DFT results

When an N dangling bond (backed by two Si) with O in place of the N near the interface of Si3N4 on Si(001) (0.4 Å into the amorphous Si3N4 from interface 1) is calculated with r²SCAN (remark: one site in one model; the defect moves or rebonds away from this site; not checked against measurements), the passivation reaction energy (negative if exothermic) exchanging atoms with O2 molecules and N2 molecules at a Fermi level at mid-gap of Si is -3.52 eV.